First-principles data

DFT (r2SCAN) gives Ca2RuPt3Ge4 (space group P-4m2) a shear modulus G of 45.1 GPa, a Young's modulus E of 121 GPa, a Poisson's ratio ν of 0.34, a crystallographic density D_x of 9.54 g/cm³, a bulk modulus −V(∂P/∂V) of 128 GPa and a universal anisotropy index A^U of 0.12.

r2SCAN+U predicts that VCaBaF6 (space group No. 163) has a shear modulus G of 17.9 GPa, a Young's modulus E of 48.6 GPa, a Poisson's ratio ν of 0.36, a crystallographic density D_x of 3.64 g/cm³, a bulk modulus −V(∂P/∂V) of 56.5 GPa and a universal anisotropy index A^U of 1.6.